First-principles data

Formula; Space group; System; Method; Remark; Highest phonon wavenumber at q = 0 (without LO–TO splitting) [cm^-1]
Ag2CuGaF6; C2/m, monoclinic; -; PBEsol; without LO-TO splitting; 580
Na3TeO3F3; R3, rhombohedral; external pressure of 6 GPa; PBEsol; without LO-TO splitting; 798